We ran PBEsol on HSE06 geometries on the Y_Hf–C_O complex in monoclinic hafnium dioxide (charge 0, spin 1/2, on the O site with 3 Hf at a mean 2.08 Å, about C1 symmetry, nucleus: O with 1 C at 1.47 Å and 3 Hf at 2.22 Å, 1.47 Å from the atom with the most spin) and found that its isotropic hyperfine parameter a for ¹⁷O is -4.38 MHz, its ¹⁷O anisotropic hfi parameter (A∥ − a)/2 is -11.5 MHz, its ¹⁷O C_Q is -6.99 MHz and its net unpaired spin inside the atomic Voronoi polyhedron is 0.072 electrons. When the point defect Pd_Al in sapphire (aluminium oxide) (charge -2, spin 1/2, about C1 symmetry, nucleus: O with 3 Al at 1.78 to 1.89 Å and 1 Pd at 2.07 Å, 2.07 Å from the atom with the most spin) is calculated with DD-PBE0 on HSE06 geometries, the isotropic hyperfine parameter a for ¹⁷O is -41.2 MHz, the ¹⁷O anisotropic hfi parameter (A∥ − a)/2 is -11.1 MHz, the ¹⁷O C_Q is 1.59 MHz and the net unpaired spin inside the atomic Voronoi polyhedron is 0.061 electrons.